Computed values

Q: What does HSE06 hybrid DFT give for the Ti interstitial in tetragonal ordered Mg0.5Zn0.5Se [P-4m2, no. 115] (an ordered alloy) (remark: a lower state may be missing; less sure for a partly filled d or f shell; the host's gap may be too narrow; this method missed its lab check)?
A: The (2+/+) defect level above the top of the valence band is 1.89 eV and the (2+/+) defect level below the bottom of the conduction band is 1.06 eV.